{"formula": "Sr-Pd-Bi compound Sr3PdBi2", "sg": "Pnma, No. 62", "xc": "r2SCAN+rVV10", "Bader volume averaged over Sr sites [Å³]": 22.1, "Bader volume averaged over Pd sites [Å³]": 29.2, "Bader volume averaged over Bi sites [Å³]": 51.2}
{"formula": "potassium strontium protactinium sulfide (K3Sr2PaS6)", "sg": "C2/m, No. 12", "xc": "r2SCAN+rVV10", "Bader volume averaged over K sites [Å³]": 21.5, "Bader volume averaged over Sr sites [Å³]": 18.9, "Bader volume averaged over Pa sites [Å³]": 18.9, "Bader volume averaged over S sites [Å³]": 35.6}
{"formula": "yttrium indium iodide (YIn4I7)", "sg": "C2/m, No. 12", "xc": "r2SCAN+rVV10", "Bader volume averaged over Y sites [Å³]": 15.4, "Bader volume averaged over In sites [Å³]": 33.5, "Bader volume averaged over I sites [Å³]": 47.7}
{"formula": "manganese rhodium phosphide (MnRhP)", "sg": "P-62m, No. 189", "xc": "DFT (r2SCAN)", "Bader volume averaged over Mn sites [Å³]": 10.3, "Bader volume averaged over Rh sites [Å³]": 15.3, "Bader volume averaged over P sites [Å³]": 14.7}
{"formula": "cesium barium protactinium sulfide (Cs3Ba2PaS6)", "sg": "C2/m, No. 12", "xc": "r2SCAN+rVV10", "Bader volume averaged over Cs sites [Å³]": 39.2, "Bader volume averaged over Ba sites [Å³]": 27.9, "Bader volume averaged over Pa sites [Å³]": 19.1, "Bader volume averaged over S sites [Å³]": 35.4}
{"formula": "ZnAl2Se4", "sg": "I-42m", "xc": "DFT (r2SCAN)", "Bader volume averaged over Zn sites [Å³]": 14.6, "Bader volume averaged over Al sites [Å³]": 6.4, "Bader volume averaged over Se sites [Å³]": 35.2}
{"formula": "Y5Ge2O12", "sg": "C2/m, No. 12", "xc": "DFT (r2SCAN)", "Bader volume averaged over Y sites [Å³]": 12.4, "Bader volume averaged over Ge sites [Å³]": 6.1, "Bader volume averaged over O sites [Å³]": 13.9}
{"formula": "Zr-Sn-Bi compound Zr6SnBi2", "sg": "P-62m, No. 189", "xc": "DFT (r2SCAN)", "Bader volume averaged over Zr sites [Å³]": 19.4, "Bader volume averaged over Sn sites [Å³]": 29.4, "Bader volume averaged over Bi sites [Å³]": 33.7}
{"formula": "rubidium copper cadmium fluoride (Rb2CuCdF6)", "sg": "Cmmm, No. 65", "xc": "r2SCAN+U", "Bader volume averaged over Rb sites [Å³]": 23.4, "Bader volume averaged over Cu sites [Å³]": 8.9, "Bader volume averaged over Cd sites [Å³]": 13.5, "Bader volume averaged over F sites [Å³]": 14.1}
{"formula": "LaYAsS", "sg": "R3m, No. 160", "xc": "r2SCAN+rVV10", "Bader volume averaged over La sites [Å³]": 22.4, "Bader volume averaged over Y sites [Å³]": 15.7, "Bader volume averaged over As sites [Å³]": 32.8, "Bader volume averaged over S sites [Å³]": 28.9}
{"formula": "lithium erbium yttrium selenide (Li3Er2YSe6)", "sg": "C2/m, No. 12", "xc": "DFT (r2SCAN)", "Bader volume averaged over Li sites [Å³]": 4.1, "Bader volume averaged over Er sites [Å³]": 15.3, "Bader volume averaged over Y sites [Å³]": 14.9, "Bader volume averaged over Se sites [Å³]": 36.0}
{"formula": "Y-Au-Al compound Y2Au2Al3", "sg": "C2/m, No. 12", "xc": "DFT (r2SCAN)", "Bader volume averaged over Y sites [Å³]": 16.1, "Bader volume averaged over Au sites [Å³]": 32.1, "Bader volume averaged over Al sites [Å³]": 14.7}
{"formula": "Ca-Au-In compound CaAu2In", "sg": "Fm-3m, No. 225", "xc": "DFT (r2SCAN)", "Bader volume averaged over Ca sites [Å³]": 12.5, "Bader volume averaged over Au sites [Å³]": 26.3, "Bader volume averaged over In sites [Å³]": 20.1}
{"formula": "PbGa2ZrCl8", "sg": "P2/m", "xc": "r2SCAN+rVV10", "Bader volume averaged over Pb sites [Å³]": 24.9, "Bader volume averaged over Ga sites [Å³]": 24.3, "Bader volume averaged over Zr sites [Å³]": 11.8, "Bader volume averaged over Cl sites [Å³]": 32.5}
{"formula": "C3H4N4O2", "sg": "P21/c, No. 14", "xc": "r2SCAN+rVV10", "Bader volume averaged over C sites [Å³]": 6.6, "Bader volume averaged over H sites [Å³]": 3.7, "Bader volume averaged over O sites [Å³]": 16.9, "Bader volume averaged over N sites [Å³]": 12.8}
{"formula": "CaLaCuGaO5", "sg": "Cm, No. 8", "xc": "r2SCAN+U", "Bader volume averaged over Ca sites [Å³]": 12.2, "Bader volume averaged over La sites [Å³]": 18.0, "Bader volume averaged over Cu sites [Å³]": 8.6, "Bader volume averaged over Ga sites [Å³]": 9.2, "Bader volume averaged over O sites [Å³]": 13.9}